DFT results

rev-vdW-DF2 gives the reaction Cu(iPr-amd)* → Cu* + iPr-amd* on Al-terminated θ-CuAl2(001) precovered with 5.5 C2H5 per nm² (1.83 nm² cell, iPr-amd: N,N'-diisopropylacetamidinate) (remark: the surface itself rearranges; the layer rearranges into a higher form than its reference, and a lower one may exist) a Cu-N bond length in the transition state (breaking bond) of 2.92 Å, an imaginary frequency of the transition state (magnitude, rigid slab) of 46 cm^-1 and a zero-point energy contribution to the forward activation barrier of -0.04 eV.
DD-r2SCAN gives a N-on-B antisite defect (N_B) in cubic boron nitride (M_tot = 0 μ_B at q = 0, M_tot = 1 μ_B at q = -1) a (0/-) defect level above the top of the valence band of 5.08 eV and a (0/-) defect level below the bottom of the conduction band of 1.60 eV.
r²SCAN gives polar orthorhombic (Pca21) Hf0.25Zr0.75O2 with Mg on 6.25% of the cation sites and compensating vacancies on 3.12% of the O sites (stress-free, one quasi-random Zr23Hf7Mg2O62 cell, uniform polarization reversal through the tetragonal structure) (remark: not checked against measurements) a transition-state energy for polarization switching, relative to the initial polar state of 30.5 meV per formula unit, an energy difference between the reversed and initial states at fixed dopant positions of 5.0 meV per formula unit and a Ps along c (ΔP/2) of 43.9 μC cm⁻².
HSE06 ΔSCF on r2SCAN geometries gives an O atom (neighbours In at 2.08 Å (which has 5 O), In at 2.09 Å (5 O), In at 2.24 Å (6 O); 2.63 Å from the defect) at an O vacancy (charge +2; the missing O was bonded to 2 In and 1 Ga; nearest metals Ga at 2.1 Å, In at 2.3 Å, In at 2.4 Å, In at 3.4 Å and In at 3.6 Å) in amorphous In-Ga-O with In:Ga = 2:1 (remark: not checked against measurements; a learned potential made the glass; without the cell's charged background, about 0.2 eV higher per unit of positive charge) an O 1s XPS binding energy shift vs. the mean over O atoms in the defect-free film of -0.16 eV.